Calculated properties

## Dy1 Lu1 S3 (Pnma, No. 62)
r2SCAN results
volume: 20.8 Å³/atom

## Si: silicon with 3 Si and 1 H added, in charge state +1, structure de2d00
Our DFT code (PBEsol) results
E − E_initial: 1.59 eV

## GaAs with 32% AlAs, doped with 10^18.85 cm⁻³ Be, grown at 600 °C with anion share 0.5
VASP (PBEsol) results
log10 hole carrier concentration (cm-3): 18.85
chemical-potential supersaturation: -0.455 eV

## Cu2O:N (N_N = 10^19.6 cm⁻³, T_growth = 600 °C, anion share = 0.65)
VASP (PBEsol with hybrid band edges) results
log10 hole carrier concentration (cm-3): 10.99
acceptor level above the valence band maximum: 0.512 eV
log10 of the compensating charge density in cm⁻³: 19.16